Simulation summary

With rev-vdW-DF2, we obtain for GaAlO3 in Cm a mean electron mass of 0.32 m_e. Calculations on ordered PbZr0.5Hf0.5O3 in P4mm with DFT (LDA) yield a mean electron mass of 0.32 m_e. Calculations on AlB3N2As2 in Pmm2 (at 2 GPa) with rev-vdW-DF2 yield a mean electron mass of 0.45 m_e. Calculations on ordered AlSe0.5S0.5 in P-6m2 with PBE+D3(BJ) yield a mean electron mass of 0.50 m_e. With DFT-PBE, we obtain for ordered NaBiS1.5Te0.5 in Cm (+0.8% uniaxial strain along [100]) a mean electron mass of 0.22 m_e. With DFT-PBEsol, we obtain for BaCaZr2O6 in P4/mmm a mean electron mass of 0.49 m_e. Calculations on ordered Hf0.75Ti0.25O2 in I-42m (-2.4% uniaxial strain along [110]) with DFT-r2SCAN (remark: doubtful) yield a mean electron mass of 2.76 m_e. Calculations on tetragonal PbTiO3 in P4mm (at 16 GPa) with GLLB-SC (remark: doubtful) yield a mean electron mass of 0.82 m_e. Calculations on Ag2GeS3 in Cc with optB88-vdW (remark: doubtful: the gap is so narrow that the bands may be inverted) yield a mean electron mass of 0.09 m_e. Calculations on ordered Si0.5Ge2.5N4 in Pm (+1% biaxial strain in the (001) plane) with DFT-PBE yield a mean electron mass of 0.26 m_e. Calculations on TiSiO4 in Pmn21 with DFT-PBE yield a mean electron mass of 1.19 m_e. Calculations on ordered Sn0.5Ge0.5O2 in P2/c (+2% biaxial strain in the (001) plane, other dimensions held) with DFT-PBE yield a mean electron mass of 0.15 m_e. Calculations on ordered MoS1.5Se0.5 in P-3m1 (+4.5% shear strain between [1-100] and [11-20]) with DFT (LDA) (remark: doubtful) yield a mean electron mass of 0.68 m_e. Calculations on ordered Sn0.5Ge0.25Si0.25O2 in P2/m with DFT-PBE yield a mean electron mass of 0.23 m_e. Calculations on GeSi3 in P2/m (on the lattice of SnSi3) with DFT-PBEsol yield a mean electron mass of 0.12 m_e. Calculations on La2ScAlO6 in C2/m (-1.5% biaxial strain in the (100) plane) with DFT-PBEsol yield a mean electron mass of 0.87 m_e.